Crystal & Symmetry & Case & Functional & Remark & Result \\
\hline
Ta$_{3}$Ru & Fm$\bar{3}$m, no. 225 & - & PBEsol & - & density of states within about 0.2 eV of the Fermi energy 0.578 states/eV per atom; average v$_{F}$ 5.269 10⁵ m/s \\
CASN(100) surface & P2$_{1}$, no. 4 & 9.8 Å film & PBEsol & - & ionisation energy 3.9 eV \\
MoReS$_{4}$ & Cm, no. 8 & 2D sheet, 1 layer & HSE03 & - & EA 4.3 eV \\
Ni$_{2}$InSn$_{3}$ & P4$_{2}$/mcm, no. 132 & - & PBEsol & - & mean atomic volume 20 Å^3/atom \\
ordered Cs$_{0.5}$Rb$_{0.5}$NaCuP & Pm, no. 6 & - & HSE06 & - & formation enthalpy -0.4 eV per atom \\
RuIr & P-3m1 & (10-10) surface, 7.0 Å film & WC & doubtful: it includes the strain energy of another functional's geometry & surface energy σ 3.0 J m⁻² \\
MoIr$_{3}$O$_{8}$ & R$\bar{3}$, no. 148 & chlorine substituting for oxygen ($\mathrm{Cl_{O}}$) (next to 3 Ir), 1 in 16 & LDA & - & density of states within about 0.4 eV of the Fermi energy 0.377 states/eV per atom \\
Pd$_{4}$Au$_{3}$Sn$_{2}$ & C2/m, no. 12 & - & PET-OMAD-S (machine-learned potential) & without LO-TO splitting & maximum zone-center phonon frequency (no LO-TO splitting) 174 cm-1 \\
NpOSe(100) surface & P4/nmm, no. 129 & 3.8 Å film & SOGGA & - & net spin moment 1.0 Bohr magnetons per atom \\
FeSO$_{4}$F & C2/c, no. 15 & manganese substituting for iron ($\mathrm{Mn_{Fe}}$), 1 in 4 & PBEsol & not the ground state & total spin moment per cell 19 μ_B; maximum spin magnetic moment on a single atom 3.985 μ_B \\
ordered Ge$_{0.5}$Si$_{0.5}$O$_{2}$(010) surface & Cmmm, no. 65 & 6.1 Å film & PET-OMat-S (machine-learned potential) & - & surface energy σ 0.7 J m⁻² \\
In$_{3}$Bi$_{3}$Se$_{8}$ & R$\bar{3}$m, no. 166 & tellurium substituting for bismuth ($\mathrm{Te_{Bi}}$), 1 in 6 & PBEsol & - & density of states within about 0.4 eV of the Fermi energy 0.262 states/eV per atom \\